First-principles data

| Formula | Symmetry | Case | Method | Surface energy [J/m²] |
|---|---|---|---|---|
| CoCu2 | P2/m | (001) surface, 18.5 Å film | MEAM (force field) | 1.4 |